Simulation summary

With r²SCAN, we obtain for ordered MgS0.4Te0.6 (I-4m2, tetragonal) a formation energy of -1.26 eV per atom.
Calculations on HfGe (Fm-3m) with HSE06 (remark: doubtful: it includes the strain energy of another functional's geometry) yield a formation energy of -0.68 eV per atom.
Calculations on Sr2Se5S (P1) with r²SCAN yield a formation energy of -1.14 eV per atom.
Calculations on ordered CaCdSi0.5Ge0.5 (Imma, orthorhombic) with AM05 (remark: doubtful: it includes the strain energy of another functional's geometry) yield a formation energy of -0.40 eV per atom.
With PET-MAD-S 1.6 (machine-learned potential), we obtain for HfTiN (P4/nmm) a formation energy of -1.32 eV per atom.
Calculations on Cs2AuGaH6 (Cm, monoclinic) with PET-OMat-S (machine-learned potential) (remark: doubtful: it relaxed to a cell whose proportions differ from the given one's by over 8%) yield a formation energy of -0.23 eV per atom.
Calculations on Ge3Pb2C3 (Fmm2, orthorhombic) with LDA (remark: doubtful: it includes the strain energy of another functional's geometry) yield a formation energy of 0.97 eV per atom.
Calculations on Ti3Ru4Al (R-3m, rhombohedral) with HSE06 (remark: doubtful: it includes the strain energy of another functional's geometry) yield a formation energy of -1.03 eV per atom.